First-principles data

Calculations on neutral Zn on the Ti site (Zn_Ti) (site 2 of 2) in Ti3Pt2PdZnIn2 [Amm2, no. 38] (27-atom cell, chemical potentials of the pure elements) with r²SCAN yield a formation energy of 1.14 eV.
With r2SCAN+SOC, we obtain for neutral Sn on the Hf site (Sn_Hf) (6-fold site) in Hf3SnN2 [P63/mmc, no. 194] (36-atom cell, chemical potentials of the pure elements) (remark: doubtful: it includes the strain energy of another functional's geometry) a formation energy of 7.02 eV.
Calculations on Cu4Zn2SnPbS8 [Pm, no. 6] with PET-OMAD-S (machine-learned potential) yield a ΔE_f of -0.43 eV atom⁻¹.
Calculations on a Sn substitutional on Nb (Sn_Nb) (next to 12 Co and 4 Nb) in TiNb3Co8 [P3m1, no. 156] (1 of 9 replaced) with r²SCAN (remark: doubtful) yield a N(E) within ~0.4 eV of E_F of 1.179 states/eV per atom, a near-E_F spin polarization of -23.81 %, a cell spin magnetic moment of 34.93 Bohr magnetons and a maximum local spin moment of 1.768 Bohr magnetons.
Calculations on a (11-20)-oriented surface of ordered In0.2Ga0.8P0.2Sb0.8 [R3m, no. 160] (film 8.6 angstroms in thickness) with v2-sregTM yield an electron affinity (EA) of 4.02 eV.
Calculations on a neutral Ga vacancy (next to 3 Al and 9 Ga) in AgGa3Al [P63mc] (40-atom cell, from the pure elements) with LDA (remark: doubtful: it includes the strain energy of another functional's geometry) yield a formation energy of 0.51 eV.
With SOGGA, we obtain for a (11-20) slab of RbCrVCl6 (≈9-Å-thick layer) a total magnetic moment per atom of 0.67 μB/atom.
Calculations on a neutral Mg-on-La antisite (site 2 of 2) in MgLa2Y [I-4m2] (36-atom cell, from the pure elements) with SevenNet-0 (machine-learned potential) yield a formation energy of -0.20 eV.
With AM05, we obtain for a Ga substitutional on In (Ga_In) (site 2 of 3) in Cu4In3Sn [Pmm2, no. 25] (1 of 12 replaced) a N(E) within ~0.4 eV of E_F of 0.301 states/eV per atom.
With GGA-PBEsol, we obtain for a Cr substitutional on Al (Cr_Al) in B20 PtAl (1 of 16 replaced) a substitution energy E_sub of 2.45 eV.
With GGA-PBEsol, we obtain for a Fe substitutional on Mn (Fe_Mn) in MnGa12 [Im-3, no. 204] (1 of 4 replaced) (remark: doubtful) a substitution energy E_sub of -0.22 eV.
With MVS, we obtain for a (010) slab of Ca6Pt5Ag (~7 Å slab cut parallel to the {110} planes of the cubic parent structure) (remark: doubtful) a N(E) within ~0.2 eV of E_F of 0.273 states/eV per atom.
Calculations on a vanadium substitutional on Nb in a sheet of NbS2 (1 of 12 replaced) with LDA (remark: doubtful: it includes the strain energy of another functional's geometry) yield a substitution energy E_sub of 0.55 eV.
With r2SCAN+rVV10, we obtain for a sheet of SnSiTe3 [P-31m] (1 layer) a nearest-neighbor distance averaged over all atoms of 2.583 Å, a vertical distance between the top and bottom atoms of 3.940 Å and a lattice parameter a of 7.085 Å.
Calculations on a (010)-oriented surface of Ga2SSeTe [Cc, no. 9] (film 10.3 angstroms in thickness) with HSE yield a VBM depth below vacuum of 5.82 eV.
With MS-B86bl, we obtain for the (100) surface of Y2Pd2In [P4/mbm] (3.8 Å film) (remark: doubtful) a N(E) within ~0.2 eV of E_F of 0.723 states/eV per atom.